Simulation summary

| Crystal | Symmetry | System | experiment | Theory | Remark | Static dielectric constant |
|---|---|---|---|---|---|---|
| SnNa$_{2}$K$_{2}$O$_{4}$ | #12 | - | - | DFT-PBEsol | doubtful | 9.1 |
| NaScBa$_{2}$O$_{4}$ | #123 | - | - | DFT-PBEsol | doubtful | 33.5 |
| normal spinel magnesium aluminium oxide | - | uniaxial strain ε = -1.2% along [111] | unstrained MgAl2O4 (spinel, Fd-3m): static permittivity = 8.5 | DFT-PBEsol | - | 8.2 |
| Cd$_{2}$MgS$_{3}$ | #164 | biaxial ε$_{∥}$ = +4.5%, (0001) plane | - | r²SCAN+D3(BJ) | - | 30.1 |
| Cs2Bi2O5 | P1 | -1.5% uniaxial strain along [100] | - | DFT-PBEsol | - | 12.9 |
| Ca$_{5}$Se$_{4}$Te | #87 | -3% equibiaxial strain in (001), other strain components zero | - | r²SCAN+D3(BJ)-ATM | - | 10.6 |
| scandium orthoaluminate | #11 | +3% equibiaxial strain in (100), other strain components zero | - | DFT-PBEsol | - | 12.3 |
| lutetium scandium oxide | #11 | - | - | DFT-PBEsol | - | 21.5 |